Simulation summary

## Ga3Tb (P63/mmc)
r²SCAN results
optical reflectivity R at 450 nm: 66 %
optical reflectivity R at 550 nm: 67 %
optical reflectivity R at 633 nm: 65 %
optical reflectivity R at 650 nm: 65 %

## In4CaSr2Ba (R-3m)
r²SCAN results
ε1 at 633 nm: -9.6
imaginary dielectric function ε2(633 nm): 13

## WPuRbO6 (Imma)
r2SCAN shifted to the HSE06 gap results
calculated onset energy in excess of the band gap Eg: 0.15 eV
photon energy hν at the 10 per micron onset of direct absorption: 3.00 eV
direct absorption coefficient at 589 nm: 0.00 per μm
ideal PCE at 0.5 μm absorber thickness (direct transitions only): 11.1 %

## Ni2CuGa2 (P4/mbm)
r²SCAN results
shortest Ni–Ga distance: 2.37 Å
shortest Cu–Ga distance: 2.57 Å

## CrV3P6O24 (R3)
HSE06 results
calculated minimum direct band gap: 1.93 eV

## CeAsSe (Pnma)
r²SCAN results
optical reflectivity R at 450 nm: 40 %
optical reflectivity R at 550 nm: 43 %
optical reflectivity R at 633 nm: 39 %
optical reflectivity R at 650 nm: 38 %

## Sn7Cu2Ba6 (C2/m)
r²SCAN results
D(EF): 0.61 per eV per atom

## GaMgCa3 (Pm-3m)
r²SCAN results
plasma frequency ωp: 3.29 eV
Fermi velocity vF (rms): 4.44 ×10⁵ m/s
bulk resistivity × electron mean free path: 22.0 ×10⁻¹⁶ Ω m²

## Ga2Cu3Pt4 (C2/m)
r²SCAN results
principal EFG component Vzz at the Ga site: 3.94 ×10²¹ V/m²
η of the EFG at Ga: 0.15
abs(CQ) for Ga: 16.3 MHz
max. NQR freq. (Ga): 8.18 MHz

## Sn2PdNiBa (I-4m2)
r²SCAN results
formation energy from the elements: -0.53 eV atom⁻¹

## BiIrSc (F-43m)
r²SCAN results
Im ε_inter at ħω = 3 eV: 15
Im ε_inter at ħω = 5 eV: 12

## Sc2ZnS4 (Pnma)
r²SCAN results
shortest Zn–S distance: 2.26 Å
shortest Sc–S distance: 2.55 Å